Calculated properties

crystal	case	method	remark	result
bare TiN(100)	reaction thiophene → C4H3S* + H* (by C-H scission, with the H going to the surface's N), 1.16 nm² cell	r²SCAN+rVV10	its electronic state is in doubt	Bader charge of the reacting Ti atom at the transition state 1.88 e; Bader charge of the reacting N atom at the transition state -1.74 e; Bader charge of the reacting C atom at the transition state -0.53 e; Bader charge of the reacting H atom at the transition state 0.34 e
bare anatase TiO2(101)	ligand transfer O* + NbF5 → O-NbF4* + F*, which hands F to a top Ti atom (originally bonded to 5 O), 1.55 nm² cell	r²SCAN+rVV10	-	Bader charge of the reacting Ti atom at the transition state 2.39 e; Bader charge of the reacting O atom at the transition state -1.16 e; Bader charge of the reacting Nb atom at the transition state 3.03 e; Bader charge of the reacting F atom at the transition state -0.69 e